Computed values

At the rev-vdW-DF2 level, the reaction Sc(N(CH3)2)3* + H* → Sc(N(CH3)2)2* + HN(CH3)2* on Sc/Si-terminated ScSi(010) (axes c < a < b) (remark: the saddle is only one stage's, and another may be higher; DFT didn't follow the whole path) shows a Sc-N distance in the transition state (breaking bond) of 3.33 Å, a N-H distance in the transition state (forming bond) of 1.05 Å, a magnitude of the transition state's imaginary frequency (rigid slab) of 79 cm-1, a net Bader charge on the adsorbate in the transition state of -0.33 e and a zero-point correction to the forward barrier of 0.17 eV.